Calculated properties

PBEsol run on potassium ytterbium sulfide KYbS2, (11-20) film, ~8 Å thick finished: work function = 4.58 eV
PBEsol run on Au2SnSb in R-3m, (10-10) surface, 11.7 Å film finished: work function = 4.52 eV
r2SCAN+SOC run on strontium magnesium gold germanide SrMgAu2Ge2 in P-3m1, No. 164, (11-20) surface plane, film thickness 8.9 Å finished: work function = 3.88 eV
HSE06 run on lanthanum gallium germanide La3Ga2Ge4 in C2/m, No. 12, (110) surface plane, film thickness 12.0 Å finished: work function = 3.50 eV
SOGGA run on Sc-Pd-Ag compound Sc2Pd2Ag in P4/mbm, No. 127, (100) surface plane, film thickness 3.7 Å finished: work function = 3.85 eV
r2SCAN run on palladium selenide Pd5Se in C2/m, No. 12, (100) surface plane, film thickness 3.8 Å finished: work function = 4.69 eV
HSE12s run on MgSc4PdCu2 in R-3m, (11-20) surface, 9.3 Å film finished: work function = 3.67 eV
N12-SX run on PSc2Te2, Te-site Cl in a sheet, dopant: Cl, 12.5% finished: work function = 5.57 eV